Calculated properties

[r²SCAN] PtNi4La (Cmmm) (remark: doubtful: it includes the strain energy of another functional's geometry): energy relative to the composition-weighted average of LaNi5 and LaPt5 in their P6/mmm forms = -93.49 meV/atom